First-principles data

[Boltzmann equation in the hybrid HSE06] α-CoSO4: share of the lattice thermal conductivity that is tunnelling between modes in HSE06 at 300 K = 5.97 %, mean width of the phonons, as a share of their frequency, in HSE06 at 300 K = 2.6 %
[Boltzmann equation in the hybrid HSE06] rhombohedral ordered In0.5Al0.5As (R3m): share of the lattice thermal conductivity that is tunnelling between modes in HSE06 at 300 K = 0.21 %, ratio of the best direction's lattice thermal conductivity to the worst's at 300 K by the Boltzmann equation in HSE06 = 1.32, lattice thermal conductivity in its worst direction at 300 K by the Boltzmann equation in HSE06 = 21.78 W/(m K), mean width of the phonons, as a share of their frequency, in HSE06 at 300 K = 0.5 %, mean lattice thermal conductivity at 300 K by the Boltzmann equation in HSE06 = 26.41 W/(m K)
[Boltzmann equation in the hybrid HSE06] Mg2InN (P63/mmc): share of the lattice thermal conductivity that is tunnelling between modes in HSE06 at 300 K = 1.00 %, mean width of the phonons, as a share of their frequency, in HSE06 at 300 K = 3.8 %
[Boltzmann equation in the hybrid HSE06] alpha-Cu3V2O8 (P-1): share of the lattice thermal conductivity that is tunnelling between modes in HSE06 at 300 K = 4.88 %, mean width of the phonons, as a share of their frequency, in HSE06 at 300 K = 1.8 %